Computed values

- C3H5N5 (P21/c): r2SCAN+rVV10 bulk modulus 16 GPa
- MgCo$_{3}$Ru$_{3}$P$_{4}$ (#187): r2SCAN meta-GGA formation energy -0.57 eV per atom
- V$_{2}$RuPt (#65): r2SCAN meta-GGA volume 13.8 Å³ per atom
- Ba$_{2}$YGeSe$_{5}$ (#36): r2SCAN+rVV10 plasma frequency 2.17 eV, rms Fermi velocity 11.0 ×10⁵ m/s, resistivity times mean free path 115 ×10⁻¹⁶ Ω m², lowest plasma frequency 0.10 eV, highest plasma frequency 3.75 eV, resistivity times mean free path along best axis 38.4 ×10⁻¹⁶ Ω m²